{"formula": "zirconium titanate (ZrTiO₄)", "sg": "P-4m2, No. 115", "case": "at 10 GPa", "xc": "rigid-ion Morse (force field)", "volume [Å³ per atom]": 10.4}
{"formula": "CNb₂Sb MAX phase", "sg": "P6₃/mmc, No. 194", "xc": "MACE-MPA-0 (machine-learned potential)", "remark": "without LO-TO splitting", "top zone-centre optical mode [cm-1]": 500}